Within PBEsol+DMFT, the hafnium vanadium cobalt silicide HfVCoSi2 (space group I-4m2) is found to have a largest lasting moment of a d shell in the paramagnet of 1.604 μB, a largest instantaneous moment of a d shell of 2.431 μB and a mass enhancement of the quasiparticles of 2.031.

Within SG4, Ga4Al2As3Bi3 (space group P3m1) is found to have a volume of 27 Å³/atom.